DFT results

According to DFT (PBEsol), SrGa5 (P6/mmm) has a theoretical electronic band gap of 0.00 eV.
At the SevenNet-l3i5 (machine-learned potential) level, TiCu₅ (Cmmm, No. 65) (in the TiPt₅ lattice) shows a frequency of the lowest Γ-point optical mode (negative values denote imaginary frequencies) of 17.38 cm⁻¹.
According to DFT-LDA, HfPt₄Se₉Te (P3m1, No. 156) (remark: doubtful: it relaxed to a cell whose proportions differ from the given one's by over 8%) has a formation enthalpy of -0.55 eV/atom.
At the DFT (r2SCAN) level, TiGeO₄ (Pmn2₁, No. 31) shows a cell length a of 2.908 angstrom, a cell length b of 9.036 angstrom, a lattice parameter c of 4.506 angstrom, a D_calc of 5.175 g/cm3 and a mean nearest-neighbour (NN) spacing of 1.899 angstrom.
At the r2SCAN+SOC level, Sr₂PtZn (R3m, No. 160) shows a formation enthalpy of -0.63 eV/atom.
According to r2SCAN+D3(BJ), chalcopyrite-type CuPN₂ ((110) plane strained biaxially by -1.6%) has a frequency of the lowest Γ-point optical mode (negative values denote imaginary frequencies) of 114.4 cm⁻¹, an orientationally averaged electronic relative permittivity ε_r,∞ of 6.053 and a mean long-wavelength refractive index of 2.460.
According to DFT (PBEsol), RbLiPtF₆ (P312, No. 149) (remark: without LO-TO splitting) has a highest Γ-point phonon frequency of 582 cm⁻¹.
According to DFT (PBEsol), NbPdSi (I4mm, No. 107) has a K_0 of 202 GPa.
According to DFT (r2SCAN), double antiperovskite Li₆OSI₂ has a volume per atom of 17.1 Å³ per atom.
At the DFT-LDA level, geikielite (magnesium titanate) shows a formation enthalpy of -3.31 eV/atom. In the lab, it shows a formation enthalpy of -3.2567 eV/atom (298 K).
At the SevenNet-0 (machine-learned potential) level, Zn2Ga3ScO8 (R-3m) (remark: without LO-TO splitting) shows a highest Γ-point phonon frequency of 640 cm⁻¹.
At the PET-OMat-S (machine-learned potential) level, GaAl₂B₂P₅ (R3m, No. 160) shows an elastic stiffness constant C44 of 51.11 GPa, a Poisson's ratio ν_H in the Hill approximation of 0.252, an empirical Vickers hardness estimate of 8.913 GPa, a v_L (polycrystal) of 7.800 km s⁻¹, a shear sound speed (polycrystalline) of 4.493 km s⁻¹ and a Debye temperature derived from elastic moduli of 577.1 K.